DFT results

- a-GeSe2, one CO2 molecule, closest guest–host pair C···Se at 2.99 Å, in one cell's bottleneck centred 1.75 Å from the nearest atom of the glass without the guest: transition-state theory on r2SCAN+rVV10 (remark: not checked against measurements; a learned potential made the glass; may hold only below about 10^5 Pa; counted from a lower form of the glass; uncertain by an order of magnitude or more; a real film may be far more permeable) log_10 of the 25 °C dilute-gas permeability through that cell, expressed in mol s⁻¹ m⁻¹ Pa⁻¹ -31.0
- cubic Y2O3 in Ia-3, Zn on Y's site, on the Y site with 6 O neighbours at a mean 2.28 Å, net spin 3 μB at charge +2 and 2 μB at charge +1, in a metastable form at charge +2: hybrid DFT (HSE06) (remark: the same atoms are lower as another defect; such values missed their lab check) emission FWHM at 0 K for electron capture in charge state +2 0.56 eV